CsAuF$_{6}$ (cesium hexafluoroaurate(V)) in R$\bar{3}$ ((10$\bar{1}$0) biaxial strain, ε = -3%) was studied in DFT (r2SCAN), where its theoretical minimum direct band gap equals 2.911 eV.
Lu$_{3}$YO$_{6}$ in P3m1 (at the lattice parameters of La$_{3}$YO$_{6}$) was studied in LAK, where its theoretical E$_{g}$ equals 3.7 eV.
RhPt$_{2}$Pd in P4/mmm was studied in PET-OMat-S (machine-learned potential) (remark: without LO-TO splitting), where its highest phonon wavenumber at q = 0 (without LO–TO splitting) equals 208 cm⁻¹.
Within SOGGA, Sr$_{2}$Ca$_{2}$Mg$_{2}$Sb$_{3}$As in Cm is found to have a theoretical E$_{g}$ of 0.4 eV.
Ti$_{2}$Rh$_{4}$SiGe in Cmmm ((001) biaxial strain, ε = +1.5%) was studied in optB88-vdW, where its DOS near E$_{F}$ (about ±0.2 eV) equals 0.436 states/eV per atom.
Within DFT-PBEsol, MnNiGa in P6$_{3}$/mmc is found to have a crystal density of 8.371 g/cm^3, an average nearest-neighbor distance ⟨d$_{NN}$⟩ of 2.412 Å, a cell length a of 4.066 Å, a lattice constant c of 5.082 Å and a mean bond length between the Ni site and its 11 nearest neighbours of 2.558 Å.
Within hybrid DFT (HSE06), Ba$_{3}$Lu$_{2}$O$_{7}$ in I4/mmm is found to have an elastic modulus C$_{33}$ of 170.2 GPa, an elastic modulus C$_{44}$ of 29.33 GPa, a Poisson's ratio (Voigt–Reuss–Hill average) of 0.314, a speed of sound (longitudinal, polycrystalline) of 4.623 km s⁻¹, a shear sound speed (polycrystalline) of 2.408 km s⁻¹ and an elastic Debye temperature θ$_{D}$ of 312.7 K.
Within B3LYP, PbGeSi$_{2}$O$_{8}$ in Immm is found to have a theoretical E$_{g}$ of 3.4 eV.
Within DFT-PBEsol, In$_{5}$P$_{3}$Sb$_{2}$ in I$\bar{4}$m2 is found to have a compression modulus of 55 GPa.
ScWN$_{3}$ in P2$_{1}$/m was studied in DFT (r2SCAN), where its CBM effective mass equals 0.49 m₀.
Within HSE06+BSE, ScGaAl$_{2}$N$_{4}$ in P3m1 is found to have a binding energy of the lowest Q = 0 exciton of 0.344 eV, a photon energy of the first optically allowed exciton resonance of 3.921 eV and a n$_{BSE}$(589 nm) of 2.445.
Within DFT-PBEsol, LiGaSTe in I2$_{1}$2$_{1}$2$_{1}$ is found to have an ε(0) of 10.
Pb$_{2}$Sn$_{2}$Se$_{2}$STe in Cm ((001) biaxial strain, ε = +2%) was studied in DFT-PBEsol, where its volume equals 28 A^3/atom.
Al$_{2}$B$_{4}$N$_{5}$Sb in R3 (at the lattice parameters of Al$_{2}$B$_{4}$N$_{5}$As) was studied in B3PW91, where its theoretical E$_{g}$ equals 4.0 eV.
FeNi$_{2}$ZnN in P4/mmm was studied in DFT (LDA), where its volume equals 10 A^3/atom.
Within SevenNet-l3i5 (machine-learned potential), NiCuIn in Amm2 (remark: without LO-TO splitting) is found to have a highest phonon wavenumber at q = 0 (without LO–TO splitting) of 276 cm⁻¹.